Computed values

| compound | symmetry | system | method | remark | result |
|---|---|---|---|---|---|
| Mo1 S3 Te1 W1 | P3m1 | neutral Mo-on-Te antisite, 24 atoms/cell | rev-vdW-DF2 | - | calculated gap between filled and empty levels 0.000 eV |
| Ga1 In1 Se1 Te1 | P3m1 | substitutional I impurity at the Te site (next to 3 Ga), 1 out of 8 | PBE+D3(BJ) | - | calculated gap between filled and empty levels 0.000 eV |
| InN (indium(III) nitride) | Cmc21 | substitutional S impurity at the N site, biaxial ε∥ = -2.25% on (11-20), doping level 1/16 | PBEsol | - | calculated gap between filled and empty levels 0.000 eV |
| S1 Se3 W2 | P3m1 | substitutional Cl impurity at the Se site (site 2 of 3), 1 out of 12 | PBE+D3(BJ) | - | calculated gap between filled and empty levels 0.000 eV |
| MoTe2 (molybdenum ditelluride) | - | substitutional Sb impurity at the Te site in a sheet, x_Sb = 7.14% | HSE06 | - | calculated gap between filled and empty levels 0.000 eV |
| Pt1 S2 Sn1 Te2 | Cm | substitutional Br impurity at the Te site (site 3 of 3), 1 out of 8 | PBE0 | doubtful: the step to a band edge, which was taken from another method's bands, may not hold here | calculated gap between filled and empty levels 0.000 eV |
| Al3 In1 N4 | P3m1 | neutral Al monovacancy (site 1 of 3), 32 atoms/cell | HSE06 | - | calculated gap between filled and empty levels 0.105 eV; largest spin moment on one atom 0.519 μB |
| trigonal tellurium | - | neutral interstitial Li, 27 atoms/cell | r2SCAN+D3(BJ) | - | calculated gap between filled and empty levels 0.000 eV |
| Al2PAs | R3m | Se substituting for P (site 1 of 2), 1 in 8 | PBEsol | - | calculated gap between filled and empty levels 0.000 eV |
| C | - | B substituting for C in a sheet, 1 in 54 | non-SCC DFTB+LJ (tight binding) | - | calculated gap between filled and empty levels 0.000 eV |
| Al2BAs3 | P3m1 | Ge substituting for As (next to 1 B), 1 in 12 | PBE | - | calculated gap between filled and empty levels 0.000 eV |
| W2Mo2S7Te | Cm | neutral Mo interstitial, 24-atom cell | rVV10 | doubtful: the cells may differ in a second way, such as a distortion that only some of them made, so their differences needn't come from the stated change | calculated gap between filled and empty levels 0.000 eV |